| crystal | system | method | result |
|---|---|---|---|
| SnHCl3 + H2 → SnH2Cl2 + HCl TS (protolysis, gas phase) | reaction path with 2S+1 = 1 | ωB97X-D3(BJ) | absolute value of the imaginary frequency 1141 cm-1; bond length d_Sn–H of the additional bond between the two reacting species 2.09 Å; Mayer bond index of the additional Sn–H bond joining the two reactants 0.17; net charge of the first reactant fragment from Hirshfeld population analysis -0.06 e |
| the transition state of the gas-phase addition VOCl3 + BCl3 → V(BCl2O)Cl4 | singlet path, step 1 of 2 | ωB97X-D3(BJ) | absolute value of the imaginary frequency 23 cm-1; net charge of the first reactant fragment from Hirshfeld population analysis 0.08 e |
| transition state of the gas-phase protolysis Mo(CH2CHCH2)Cp(CO)2 + (CH3)2NNH2 → Mo(CH3N(CH3)NH)Cp(CO)2 + CH3CHCH2 | reaction path with 2S+1 = 1 | ωB97X-D3(BJ) | absolute value of the imaginary frequency 1298 cm-1; net charge of the first reactant fragment from Hirshfeld population analysis 0.02 e |
| first activated complex formed as HCl splits the gallium–oxygen bond of GaF2(H2O)-OGa(OH)2(H2O) (a cluster mimicking Ga2O3) in aqueous solution | 3 further explicit waters, etchant at 1 mol/L, its parts already together, a path on which the metal first binds the new group; at this point: Ga-Cl forms | B3LYP-D4/C-PCM | absolute value of the imaginary frequency 44 cm-1 |